Simulation summary

## ordered Hf0.5Zr0.5Ni2Al (P-6m2)
PET-OMat-S (machine-learned potential) results
enthalpy of formation: -0.64 eV atom⁻¹

## Ba4Pd3PtTe4 (C2)
SevenNet-l3i5 (machine-learned potential) results
enthalpy of formation: -1.21 eV atom⁻¹

## WIn2PO8 (Cmmm)
HSE06 results
enthalpy of formation: -1.70 eV atom⁻¹

## ordered KSn0.5Ge0.5Te2 (Fmm2)
PBEsol results
enthalpy of formation: -0.36 eV atom⁻¹

## ordered In0.75Al0.25As (P3m1)
PET-OMAD-S (machine-learned potential) results
enthalpy of formation: -0.24 eV atom⁻¹

## Li2PdF3Cl (Amm2)
WC results
enthalpy of formation: -1.84 eV atom⁻¹

## ordered Cs0.5Li0.5AgTe (P-3m1)
MS-PBEl results
enthalpy of formation: -0.63 eV atom⁻¹

## ordered SnS1.5Se0.5 (Imm2)
LDA results
remark: doubtful: it includes the strain energy of another functional's geometry
enthalpy of formation: -0.47 eV atom⁻¹

## Hf2TaC3 (I4/mmm)
WC results
remark: doubtful: it includes the strain energy of another functional's geometry
enthalpy of formation: -0.93 eV atom⁻¹

## ZrNbB4 (Pmmm), 1 + 1 superlattice
TM results
enthalpy of formation: -0.97 eV atom⁻¹

## monoclinic wolframite scandium niobate
PBEsol results
enthalpy of formation: -3.16 eV atom⁻¹

## ordered ZnSnAs1.5Sb0.5 (C2)
HSE06 results
enthalpy of formation: -0.22 eV atom⁻¹

## ScHf3Zr2 (P-62m)
PBEsol results
enthalpy of formation: -0.02 eV atom⁻¹

## CrCu3As2 (P-4m2)
LDA results
remark: doubtful
enthalpy of formation: 0.03 eV atom⁻¹

## Fe4Ag5 (I4/mmm)
r2SCAN results
enthalpy of formation: 0.27 eV atom⁻¹

## Ag2CdSiSe3Te (Cm)
SevenNet-l3i5 (machine-learned potential) results
enthalpy of formation: -0.32 eV atom⁻¹